DFT results

LaNiSb in P63/mmc, No. 194, at the r2SCAN equilibrium geometry
functional: HSE
product ρλ of resistivity and mean free path (constant mean free path, along a): 41.0 ×10⁻¹⁶ Ω m²
product ρλ of resistivity and mean free path (constant mean free path, along c): 99.7 ×10⁻¹⁶ Ω m²
product ρλ of resistivity and mean free path (constant mean free path, from the conductivity's mean over directions): 51.1 ×10⁻¹⁶ Ω m²

Sr2Rh in Fm-3m, No. 225, at the r2SCAN equilibrium geometry
functional: r²SCAN
remark: the lattice has imaginary phonons at 295 K in one or more functionals
product ρλ of resistivity and mean free path (constant mean free path): 16.8 ×10⁻¹⁶ Ω m²

antifluorite Rh2P, at the r2SCAN equilibrium geometry
functional: LAK
product ρλ of resistivity and mean free path (constant mean free path): 9.62 ×10⁻¹⁶ Ω m²

lacunar spinel GaNb4S8, at the r2SCAN equilibrium geometry
functional: GGA-PBEsol
product ρλ of resistivity and mean free path (constant mean free path): 43.7 ×10⁻¹⁶ Ω m²

A15 Nb3Ir, at the r2SCAN equilibrium geometry
functional: r²SCAN+SOC
product ρλ of resistivity and mean free path (constant mean free path): 14.7 ×10⁻¹⁶ Ω m²

MgOs3B4 in Cmcm, No. 63, geometry optimized at the r²SCAN level, axis convention a < c < b
functional: HSE
product ρλ of resistivity and mean free path (constant mean free path, along a): 16.9 ×10⁻¹⁶ Ω m²
product ρλ of resistivity and mean free path (constant mean free path, along b): 69.2 ×10⁻¹⁶ Ω m²
product ρλ of resistivity and mean free path (constant mean free path, along c): 10.6 ×10⁻¹⁶ Ω m²
product ρλ of resistivity and mean free path (constant mean free path, from the conductivity's mean over directions): 17.8 ×10⁻¹⁶ Ω m²

BaMo3Se3 in P63/m, No. 176, at the r2SCAN equilibrium geometry
functional: GGA-PBEsol
product ρλ of resistivity and mean free path (constant mean free path, along a): 75.2 ×10⁻¹⁶ Ω m²
product ρλ of resistivity and mean free path (constant mean free path, along c): 14.5 ×10⁻¹⁶ Ω m²
product ρλ of resistivity and mean free path (constant mean free path, from the conductivity's mean over directions): 31.4 ×10⁻¹⁶ Ω m²

YAuAl in Pnma, r2SCAN structure, axes b < a < c
functional: r²SCAN
product ρλ of resistivity and mean free path (constant mean free path, along a): 27.8 ×10⁻¹⁶ Ω m²
product ρλ of resistivity and mean free path (constant mean free path, along b): 11.3 ×10⁻¹⁶ Ω m²
product ρλ of resistivity and mean free path (constant mean free path, along c): 24.9 ×10⁻¹⁶ Ω m²
product ρλ of resistivity and mean free path (constant mean free path, from the conductivity's mean over directions): 18.2 ×10⁻¹⁶ Ω m²